{"formula": "CdHg3SSe3", "sg": "Amm2", "xc": "hybrid DFT (HSE06)", "mixing enthalpy with respect to Amm2 Cd4SSe3 and Amm2 Hg4SSe3 [meV/atom]": -3.871}